Calculated properties

MgHfCu₄ (space group F4̄3m), Co_Cu defect, on 1 of 16 sublattice sites | r²SCAN | density of states N(E) averaged over approximately EF ± 0.4 eV 0.466 states/eV per atom
Pt₂S₂SeTe (space group Cm), neutral Vac_S defect (site 2 of 4), supercell size: 36 atoms | DFT-LDA | density of states N(E) averaged over approximately EF ± 0.4 eV 0.298 states/eV per atom
Heusler TiCo₂Al (space group Fm3̄m), Pt_Co defect, on 1 of 16 sublattice sites | DFT-LDA | density of states N(E) averaged over approximately EF ± 0.4 eV 0.758 states/eV per atom | spin polarization near the Fermi level 14.02 % | total magnetic moment per cell 6.187 μB | largest local magnetic moment (spin contribution) 0.462 μB
InSb₂Te₂Se₂ (space group P2/m) | rev-vdW-DF2 | density of states N(E) averaged over approximately EF ± 0.4 eV 0.356 states/eV per atom | ΔH_mix relative to InSb₂Te₄ (R3̄m) and InSb₂Se₄ (R3̄m) 14.46 meV/atom